Crystal; Space group; System; Functional; Remark; Result
B4Ti4Zn; Immm; -; r²SCAN; -; E_f -0.82 eV per atom
HfSbTa2; P4_2/mmc; (112) face; r²SCAN+rVV10; -; surface energy γ 1.79 J/m^2
B3InO6; R-3; -; r²SCAN; -; V/N 11.4 Å^3/atom
tetraarsenic trisulfide; P2_13; -; r²SCAN+rVV10; -; E_f -0.11 eV per atom
antifluorite lithium telluride; -; (110) face; r²SCAN+rVV10; -; surface energy γ 0.44 J/m^2
Si10Ta2W3; C2/m; (110) face; r²SCAN; -; surface energy γ 2.47 J/m^2
Be8Si3; Ibam; (011) face; r²SCAN; perhaps lowered by a distortion; surface energy γ 0.37 J/m^2
Al3O6Sr2; I-43m; -; HSE06; -; calculated electronic band gap 1.16 eV
KGa5SnAsP5; P3m1; temperature: 300, mass of: As, mass: 31.0; Boltzmann equation in the hybrid HSE06, with As's mass set to 31; -; "κC/(κP + κC) at T = 300 K (phonon BTE, HSE06, mass substitution on one element) 0.74 %; HSE06-BTE ratio of four-phonon to total scattering for heat-conducting modes at T = 300 K, with the mass of one atomic species altered 13.2 %; Λ50% of κL accumulation (300 K, BTE, HSE06, one element's mass changed) 61.1 nm; κ_lat(300 K) along the a axis from the BTE with HSE06 force constants and mass substitution on one element 17.71 W/m-K; HSE06 phonon thermal conductivity in the b direction at 300 K from Boltzmann transport theory with one element's mass artificially altered 17.71 W/m-K; κph parallel to c at 300 K from the Peierls–Boltzmann equation at the HSE06 level, with one element assigned a different mass 2.43 W/m-K"
LiSe2Zr; P-3m1; (10-11) face; r²SCAN; -; surface energy γ 0.57 J/m^2
Br4CdTeZn2; I-4m2; -; r²SCAN; -; V/N 31.8 Å^3/atom
Al2O4Pt5; R3m; (0001) face; r²SCAN; -; electron work function 4.64 eV
CrF6MgV; Pmn2_1; -; r²SCAN; -; E_f -3.17 eV per atom
c-boron nitride; -; -; LDA; -; "maximum longitudinal piezoelectric constant e33 0.83 C/m²; piezoelectric charge coefficient d33 along the direction of its maximum 0.9 pC/N; highest longitudinal piezoelectric g constant 14.4 mV m/N; highest piezoelectric charge constant in shear 1.5 pC/N; hydrostatic piezoelectric coefficient dh 0.0 pC/N; largest squared coupling factor of the longitudinal thickness mode 1.1 %"
Cd3O4Sr; R-3m; -; harmonic phonons in HSE06 (as a correction to r²SCAN's); -; "HSE06 mean phonon frequency ⟨ω⟩ 226 1/cm; E_ZPE from HSE06 phonons 42.1 meV per atom; lowest phonon frequency at cell-doubling wavevectors (HSE06, negative if imaginary) 37 1/cm; highest phonon wavenumber from the HSE06 hybrid functional 499 1/cm; rms vibrational amplitude of strontium along a single axis at 0 K with the HSE06 hybrid functional 0.0379 Å; HSE06 mean force constant of Sr 152 N/m"
Hg2WO4; C2/c; -; r²SCANh; without LO-TO splitting; highest Γ-point phonon frequency 930 1/cm